CsGeTlCl$_6$ [P312]; r²SCAN+SOC; formation energy: -1.19 eV/atom
D022 Pt$_3$Ta; r²SCAN+rVV10; formation energy: -0.76 eV/atom
Al$_4$PAsSb$_2$ [Amm2]; HSE06; formation energy: -0.42 eV/atom
RhScH$_6$ [R$\bar{3}$m]; PBEsol; formation energy: -0.32 eV/atom
SnCdGe$_2$As$_4$ [I$\bar{4}$]; PET-OMat-S (machine-learned potential) (remark: doubtful: it relaxed to a cell whose proportions differ from the given one's by over 8%); formation energy: 0.03 eV/atom
Mg4SSeTe2 [P3m1]; r2SCAN; formation energy: -1.27 eV/atom
Sn$_8$CoFe$_3$ [P422]; vdW-DF-C09 (remark: not the ground state; doubtful: it includes the strain energy of another functional's geometry); formation energy: 0.02 eV/atom
NbSi [Cmcm]; LDA (remark: doubtful: it includes the strain energy of another functional's geometry); formation energy: -0.62 eV/atom
MoVW2 [F-43m]; WC; formation energy: -0.10 eV/atom
TiPdAu2 [Pmmn]; SCAN (remark: doubtful: it includes the strain energy of another functional's geometry); formation energy: -0.60 eV/atom
SnGe$_8$Si$_3$ [Pmm2]; PET-MAD-S 1.6 (machine-learned potential); formation energy: 0.03 eV/atom
ReWTe$_4$ [R3m]; r²SCAN+rVV10; formation energy: 0.06 eV/atom
Ta2Mn2Ir3Rh [Fmmm]; HSE06 (remark: doubtful: it relaxed to a cell whose proportions differ from the given one's by over 8%); formation energy: -0.64 eV/atom
MgSr$_5$N$_2$Sb$_2$ [I4/mmm]; PBEsol; formation energy: -0.94 eV/atom
Zn$_3$AgCa$_2$ [R$\bar{3}$m]; HSE06; formation energy: -0.24 eV/atom
TiGa$_2$CaO$_6$ [R3]; r²SCAN+D3(BJ)-ATM (remark: doubtful: it includes the strain energy of another functional's geometry); formation energy: -2.70 eV/atom